Calculated properties

GGA-PBE gives LuPd2Ga (Fm-3m) a B0 of 115 GPa.

r²SCAN gives PmAuSb (P6_3/mmc) an E_form of -1.05 eV/atom.

r²SCAN gives ScCo4P2 (P42/mnm) a cell volume per atom of 11.9 Å3/atom.

r2SCAN+rVV10 gives TlBaSe2 (I-42m) a cell volume per atom of 29.9 Å3/atom.